am-SiO$_{2}$ with 4.1 F per nm² of surface, ligand transfer F* + AlCl(CH3)2 → CH3* + AlFCl(CH3), which hands CH3 to a top Si atom (originally bonded to 3 O and 1 F), in-plane supercell area: 1.45 nm2
functional: RPBE//r2SCAN+rVV10
remark: not checked against measurements; one patch of a glass that a learned potential made
binding energy of the reactant on the surface before reaction (negative if bound): 0.14 eV
reaction energy from the separated reactants to the separated products: -0.55 eV
reaction energy from the separated reactants to the adsorbed products, before desorption: -0.32 eV
reaction energy of the product desorption step: -0.23 eV

Si(111) with a monolayer of H (one on each outermost Si atom), etch step (*Si)3Si• + CH3F(g) → (*Si)3SiF + CH3(g) (the dangling bond taking F from CH3F), lateral cell size: 1.15 nm²
functional: HSE06-D3(BJ)//r2SCAN+rVV10
remark: not checked against measurements
initial-state adsorption energy E$_{ad}$ (negative for binding): -0.14 eV
reaction energy from separated reactants to separated products: -0.79 eV
reaction energy from separated reactants to adsorbed products: -0.92 eV
energy required to desorb the volatile reaction product: 0.13 eV